r2SCAN run on tetragonal double perovskite WCdSr2O6 finished: net spin moment = 0.00 μB/atom
r2SCAN run on Mg2SiSe4 (Pnma) finished: net spin moment = 0.00 μB/atom
r2SCAN run on βII-VLi3O4 finished: net spin moment = 0.00 μB/atom
r2SCAN run on InAl2F9 (P321) finished: net spin moment = 0.00 μB/atom
r2SCAN run on VLi4O4F (Cc) finished: net spin moment = 0.00 μB/atom
HSE06+D3 run on ScBiTe3 (R3m) finished: net spin moment = 0.00 μB/atom
r2SCAN run on Ca2SnGeN4 (I-42m) finished: net spin moment = 0.00 μB/atom
r2SCAN run on GdBN2 (R-3c) (remark: the magnetic order is undecided) finished: net spin moment = 0.00 μB/atom
r2SCAN run on Ti4N5 (I4/m) finished: net spin moment = 0.00 μB/atom
r2SCAN run on Ca2K2Ge2O7 (P-31m) finished: net spin moment = 0.00 μB/atom
r2SCAN run on Bi2TiO5 (Cmc21) finished: net spin moment = 0.00 μB/atom
r²SCAN+rVV10 run on Rb2S2 (P-62m) finished: net spin moment = 0.00 μB/atom
HSE06 run on Bi2Ca4O9 (P-3c1) finished: net spin moment = 0.00 μB/atom
r2SCAN run on Y3Pd3Ga8 (Immm) finished: net spin moment = 0.00 μB/atom
r2SCAN run on Ga4Nd3LaO12 (Pm) (remark: 4f moments left out) finished: net spin moment = 0.00 μB/atom
r²SCAN+rVV10 run on Ba3ZnO4 (R-3c) finished: net spin moment = 0.00 μB/atom
r2SCAN run on AlLi3H6 (R-3) finished: net spin moment = 0.00 μB/atom
r²SCAN+rVV10 run on TiGa2O5 (Cmcm) finished: net spin moment = 0.00 μB/atom
rev-vdW-DF2 run on Y3CBi (Cmmm) finished: net spin moment = 0.00 μB/atom
r²SCAN+rVV10 run on InAu2Mg7 (P4/mmm) finished: net spin moment = 0.00 μB/atom
HSE06+D3 run on Li2ZnGeTe4 (I-4) finished: net spin moment = 0.00 μB/atom
r²SCAN+rVV10 run on BiRbS2 (R-3m) finished: net spin moment = 0.00 μB/atom
r²SCAN+rVV10 run on KTa2Te4 (C2/m) finished: net spin moment = 0.00 μB/atom
r2SCAN run on Bi4La5Se (Immm) finished: net spin moment = 0.00 μB/atom